Calculated properties

At the r2SCAN+rVV10 level, a neutral selenium vacancy (next to 3 Ta) in TaWS2Se2 in P3m1 (relative to the pure elements, supercell of 24 atoms) (remark: doubtful: it includes the strain energy of another functional's geometry) shows a formation enthalpy of 2.35 eV.
According to optPBE-vdW, a neutral cadmium vacancy (site 4 of 5) in Pb3Cd5S6Te2 in Cm (relative to the pure elements, supercell of 32 atoms) (remark: doubtful: it includes the strain energy of another functional's geometry) has a formation enthalpy of 1.52 eV.
At the r2SCAN+rVV10+SOC level, neutral hafnium on the copper site (13-fold site) in HfTi3Cu2 in P4mm (relative to the pure elements, supercell of 24 atoms) shows a formation enthalpy of 2.09 eV.
According to MS2, a neutral S vacancy in NaPdPS4 in Fmmm (28-atom cell, from the pure elements) (remark: doubtful: it includes the strain energy of another functional's geometry) has a formation enthalpy of 1.82 eV.
According to BEEF-vdW, a neutral sulfur vacancy (site 1 of 2) in SrCu2GeS4 in P3221 (relative to the pure elements, supercell of 24 atoms) (remark: doubtful: it includes the strain energy of another functional's geometry) has a formation enthalpy of 1.71 eV.
At the PBEsol level, a neutral copper vacancy (site 2 of 3) in InCu3Ga4O8 in Pmm2 (relative to the pure elements, supercell of 32 atoms) shows a formation enthalpy of 0.37 eV.
At the r²SCAN level, a neutral aluminum vacancy in Ag7Al in Fm-3m (32-site supercell, μ_Al at the Al-rich limit) (remark: doubtful) shows a formation enthalpy of 1.19 eV.
At the PET-OMat-S (machine-learned potential) level, a neutral palladium vacancy (site 1 of 3) in Ba2SrPd9 in C2/m (relative to the pure elements, supercell of 36 atoms) shows a formation enthalpy of 1.16 eV.